Computed values

crystal  symmetry  system  method  remark  result
TaN  P-6m2  Pd diffusion by exchange with a vacancy, occupying the N lattice site, associated with a missing N atom  r²SCAN  -  Bader charge of Pd (at the transition state) -0.90 e; magnetic moment of Pd (at the transition state) 0.04 μB; relaxation volume (at the transition state) 17.6 Å³; shortest Pd-N distance (at the transition state) 2.06 Å; shortest Pd-Ta distance (at the transition state) 2.35 Å
CoSi2  Fm-3m  Pd migration by the interstitial mechanism  r²SCAN  a structure wasn't relaxed in its final electronic state  Bader charge of Pd (at the transition state) -1.07 e; magnetic moment of Pd (at the transition state) 0 μB; relaxation volume (at the transition state) 20.0 Å³; shortest Pd-Si distance (at the transition state) 2.29 Å; shortest Pd-Co distance (at the transition state) 2.71 Å
HfN  Fm-3m  Pd diffusion by exchange with a vacancy, occupying the Hf lattice site, associated with a missing Hf atom  r²SCAN  -  Bader charge of Pd (at the transition state) -0.06 e; magnetic moment of Pd (at the transition state) 0 μB; relaxation volume (at the transition state) 5.7 Å³; shortest Pd-N distance (at the transition state) 2.14 Å; shortest Pd-Hf distance (at the transition state) 2.70 Å
interstitial Pd in amorphous Ru<sub>80</sub>P<sub>20</sub>  -  optimized from starting points in the largest free-volume pockets, avg. over sites  r²SCAN  a learned potential made the glass  Bader charge of Pd (at the easiest hop's saddle) -0.19 e; Bader volume of Pd (at the easiest hop's saddle) 14.4 Å³; magnetic moment of Pd (at the easiest hop's saddle) 0 μB; distance from Pd to its nearest atom (at the easiest hop's saddle) 2.33 Å
Ta  P4<sub>2</sub>/mnm  Pd interstitial migration  r²SCAN  -  Bader charge of Pd (in the lowest state) -1.43 e; magnetic moment of Pd (in the lowest state) 0 μB; relaxation volume (in the lowest state) 19.6 Å³; shortest Pd-Ta distance (in the lowest state) 2.41 Å